Simulation summary

rev-vdW-DF2 run on low-cristobalite SiO2(101) (single-silanol coverage: 4.9 nm⁻²), band of the bend of OH bonded to Si (mixed with the motion of the slab's own bonds; the lower in wavenumber of 2 such; one mode per cell) at the reacting site after the step O-HfCl3* + MeNH2 → O-HfCl2(NHMe)* + HCl (earlier: HfCl4 binds at O-H and loses Cl as HCl), 1.6 nm² surface cell (remark: not checked against measurements; the product may have lower forms; less sure, as it couples to atoms that were held) finished: infrared intensity (per cell, field normal to the surface) = 99 km/mol
DFT (PBEsol) run on β-Si3N4(10-10) with surface densities of 4.5 nm⁻² for NH2 and 4.5 nm⁻² for NH, band of the N-H stretch of NH bonded to two Si (2 modes per cell) at the reacting site after the step N-H* + HfCl4 → N-HfCl3* + HCl, 1.3 nm² surface cell (remark: not checked against measurements; the product may have lower forms) finished: infrared intensity (per cell, field normal to the surface) = 8.3 km/mol
rev-vdW-DF2 run on 2×1-reconstructed (100) face of silicon with each row consisting of identically oriented NH2–Si–Si–H dimers, band of the antisymmetric N-H stretch of NH2 bonded to Si (4 modes per cell) at the reacting site before the step N-H* + HfCl4 → N-HfCl3* + HCl, 1.2 nm² surface cell (remark: not checked against measurements) finished: infrared intensity (per cell, field normal to the surface) = 3.5 km/mol
r2SCAN+rVV10 run on hydroxylated (-111) surface of monoclinic HfO2 with 2.3 terminal OH/nm² and 2.3 bridging OH/nm², band of the bend of OH bonded to two Hf (mixed with the antisymmetric Mo-O stretch of O bonded to Hf and Mo; the 3rd highest in wavenumber of 4 such; one mode per cell) at the reacting site before the step O-H* + O-MoO2Cl* → (O)2MoO2* + HCl (earlier: MoO2Cl2 binds at O-H and loses Cl as HCl), 1.3 nm² surface cell (remark: not checked against measurements; other bonds also changed, which the equation doesn't show) finished: infrared intensity (per cell, field normal to the surface) = 12 km/mol
DFT (PBEsol) run on bare α-Al2O3(0001), band of the rock of CH3 bonded to N (the 4th highest in wavenumber of 4 such; 5 modes per cell) at the reacting site after the step SiMe2(NMe2)2 → SiMe2(NMe2)* + NMe2*, 1.4 nm² cell (remark: not checked against measurements; other bonds also changed, which the equation doesn't show; the product may have lower forms) finished: infrared intensity (per cell, field normal to the surface) = 1.5 km/mol
rev-vdW-DF2 run on a-InGaZnO4 terminated by OH at an areal density of 6.9 nm⁻², band of the skeletal bend at C bonded to three C and N (mixed with the skeletal bend at SiH2 bonded to N and O; the 3rd highest in wavenumber of 3 such; one mode per cell) at the reacting site before the step O-SiH2(NHtBu)* + H2O → O-SiH2(OH)* + tBuNH2 (earlier: SiH2(NHtBu)2 binds at O-H and loses NHtBu as tBuNH2), 1.2 nm² surface cell (remark: not checked against measurements; one small patch, and a learned potential made the glass) finished: infrared intensity (per cell, field normal to the surface) = 0.1 km/mol
rev-vdW-DF2 run on bare Ru(0001), band of the C-H stretch of CH3 bonded to N (the 5th highest in wavenumber of 7 such; 2 modes per cell) at the reacting site after the step Ta(NMe2)5 → Ta(NMe2)4* + NMe2*, 1.0 nm² cell (remark: not checked against measurements; the product may have lower forms) finished: infrared intensity (per cell, field normal to the surface) = 0.6 km/mol